Calculated properties

Compound, Theory, Remark, Result
a-Pb0.36La0.14Te0.5O1.57, r2SCAN with HSE06's shift, a learned potential made the glass, calculated band gap energy by the Tauc method 3.49 eV; real part of the refractive index at 633 nm 2.158
amorphous Si31As12Se57, r2SCAN with HSE06's shift, a learned potential made the glass, real part of the refractive index at 1550 nm 2.324
amorphous Si61Al39 oxynitride with 17% N, r2SCAN meta-GGA, a learned potential made the glass, static dielectric constant 6.24
amorphous Al70Hf30 oxynitride with 40% N, r2SCAN meta-GGA, a learned potential made the glass, static dielectric constant 13.4
amorphous Si75Y25 oxide, r2SCAN meta-GGA, a learned potential made the glass, static dielectric constant 7.00
amorphous Si65Ta29Y6 oxynitride with 6% N, HSE06 hybrid DFT, a learned potential made the glass, calculated band gap E_g including band-tail states 4.28 eV
amorphous Al59Si41 oxide, r2SCAN with HSE06's shift, a learned potential made the glass, calculated band gap energy by the Tauc method 6.14 eV; real part of the refractive index at 633 nm 1.576
a-Ti0.74La0.26O1.87, r2SCAN with HSE06's shift, a learned potential made the glass, calculated band gap energy by the Tauc method 4.28 eV; real part of the refractive index at 633 nm 2.265